Compound	Symmetry	Functional	Remark	Result
barium cobalt ruthenium oxide Ba2CoRuO6	C2/m	r2SCAN+U shifted to the HSE06 gap	-	refractive index at 589 nm for light polarized along b 2.47; 589 nm refractive index for polarization 23° off the c-axis 2.57; n (λ = 589 nm, E at 44° to a) 3.26
yttrium scandium telluride YScTe2	R3m	r2SCAN+rVV10	-	average Bader volume of Y 19.2 Å^3; average Bader volume of Sc 12.3 Å^3; average Bader volume of Te 38.4 Å^3
Y2Ni2Zn intermetallic	C2/c	r2SCAN	-	Fermi-level DOS projected onto Y 4d orbitals (per eV per Y atom) 0.79; Fermi-level DOS projected onto Ni 3d orbitals (per eV per Ni atom) 0.37; Fermi-level DOS projected onto Zn 3d orbitals (per eV per Zn atom) 0.010
NbV2Al4	I4/mmm	r2SCAN	-	interband ε2 at 3 eV 17; interband ε2 at 5 eV 12
sodium plutonium chloride NaPuCl4	P4/mmm	r2SCAN+rVV10	-	net spin moment 0.8 μ_B/atom
lanthanum yttrium arsenide La3YAs4	Cmmm	r2SCAN+rVV10	-	reflectance at a wavelength of 450 nm 34 %; reflectance at a wavelength of 550 nm 32 %; reflectance at a wavelength of 633 nm 35 %; reflectance at a wavelength of 650 nm 35 %
Sc6SiP2Se3	C2/m	r2SCAN	-	Se 4p orbital occupancy per atom 4.8; occupied Se 4p band center relative to the Fermi level -4.59 eV
AgAsO3	C2/m	r2SCAN	elastically unstable	elastic constant C46 7.5 GPa
BaCu4TiO(PO4)4	P42_12	r2SCAN+U	-	P 3p orbital occupancy per atom 1.0; normalized first moment of the occupied P 3p projected density of states about the VBM -5.30 eV; O 2p orbital occupancy per atom 5.1; normalized first moment of the occupied O 2p projected density of states about the VBM -2.99 eV
rubidium yttrium indium iodide Rb2YInI6	R3	r2SCAN+rVV10	-	ΔEf -1.4 eV per atom
C17H14O5S	P-1	HSE06	-	calculated Eg 3.7 eV
CoPO4	P2_1/c	r2SCAN+U	-	conduction-band effective mass 20° off the bc-plane normal 3.0 m₀; electron effective mass along b 43 m₀
TlYP2Se6	P2_1	r2SCAN+rVV10	-	average Bader volume of Tl 29.6 Å^3; average Bader volume of Y 15.6 Å^3; average Bader volume of P 14.7 Å^3; average Bader volume of Se 30.8 Å^3
TaNi8Rh6 intermetallic	P-1	r2SCAN	-	net spin moment 0.6 μ_B/atom
LaCoAsN	P4/nmm	r2SCAN	-	shear modulus G 78.0 GPa; E 198 GPa; Poisson coefficient 0.27; D_calc 7.55 g/cc; incompressibility K 141 GPa; AU 0.08
Y2Fe3Ir intermetallic	P6_3/mmc	r2SCAN	-	spectral width of the hyperbolic regime 0.00 eV; mean imaginary dielectric constant ε₂ due to interband transitions at wavelengths of 800 to 2500 nm 46
AuRuTe4	P2/m	r2SCAN+rVV10	-	average Bader volume of Au 23.9 Å^3; average Bader volume of Ru 17.8 Å^3; average Bader volume of Te 28.9 Å^3
Sc2NiIn intermetallic	P4/mmm	r2SCAN	-	interband ε2 at 3 eV 15; interband ε2 at 5 eV 9.8
Y3Ag2Au	P-3m1	r2SCAN	-	Y 4d orbital occupancy per atom 2.1; occupied Y 4d band center relative to the Fermi level -2.15 eV; Ag 4d orbital occupancy per atom 9.7; occupied Ag 4d band center relative to the Fermi level -5.27 eV; Au 5d orbital occupancy per atom 9.6; occupied Au 5d band center relative to the Fermi level -5.03 eV
Ni2Cu5Ga	Pbam	r2SCAN	-	Re εr at 633 nm wavelength -13; imaginary dielectric function ε2(633 nm) 19
LaOs2Al2B	P4/mmm	r2SCAN	-	position of the reflectivity dip 410 nm; R_min at the reflectivity dip 33 %
ScZr2Fe9	R-3m	r2SCAN	-	net spin moment 1.5 μ_B/atom
C13H16N2O4	P-1	r2SCAN+rVV10	-	NN H–O separation 0.98 Å; NN C–H separation 1.08 Å; NN C–O separation 1.23 Å; NN C–N separation 1.33 Å; first-neighbor distance r(C–C) 1.38 Å
strontium calcium cadmium oxide SrCaCd2O4	Cmmm	r2SCAN	-	E_hull 29 meV/atom; E_coh per atom 4.33 eV per atom; D_calc 6.11 g/cc
C15H13BrO4	P-1	r2SCAN+rVV10 shifted to the HSE06 gap	-	optical absorption edge at 1 μm⁻¹ (direct transitions only) 4.95 eV; calculated onset energy in excess of the band gap Eg 0.06 eV; optical absorption edge at 10 μm⁻¹ (direct transitions only) 5.09 eV; α at 589 nm (direct transitions only) 0.00 per μm; theoretical maximum power conversion efficiency of a 0.5 μm thick solar cell from direct absorption 0.0 %
Ba2MgIn2Bi4	C2/m	r2SCAN+rVV10	-	elastic constant C44 17.2 GPa; elastic constant C55 23.1 GPa; elastic constant C66 20.8 GPa; elastic constant C15 -1.1 GPa; elastic constant C25 -4.2 GPa; elastic constant C35 -2.2 GPa
YMgNiPd intermetallic	F-43m	r2SCAN	-	NN Mg–Ni separation 2.85 Å; NN Y–Ni separation 2.85 Å; NN Y–Pd separation 2.85 Å
Ca2Pt2Zn intermetallic	C2/c	r2SCAN	-	V/N 21 Å³ per atom
ZnSeO3	C2/m	r2SCAN+rVV10 shifted to the HSE06 gap	-	zero-frequency electronic refractive index 1.89; high-frequency dielectric constant 3.58; index of refraction at 589 nm 1.93; Δn(λ → ∞) 0.211; birefringence (λ = 589 nm) 0.228; Vd 33
yttrium gallium iodide YGaI4	C2/m	r2SCAN+rVV10 shifted to the HSE06 gap	-	calculated onset energy in excess of the band gap Eg 1.23 eV; optical absorption edge at 10 μm⁻¹ (direct transitions only) 3.18 eV; α at 589 nm (direct transitions only) 0.033 per μm; theoretical maximum power conversion efficiency of a 0.5 μm thick solar cell from direct absorption 3.1 %
lanthanum magnesium molybdenum oxide La2MgMoO6	P-1	r2SCAN+U	-	elastic constant C44 80.8 GPa; elastic constant C55 69.2 GPa; elastic constant C66 50.6 GPa; elastic constant C14 19.4 GPa; elastic constant C15 -3.1 GPa; elastic constant C16 -8.1 GPa
Sr2(PO4)I	P21/c	r2SCAN	-	incompressibility K 30.3 GPa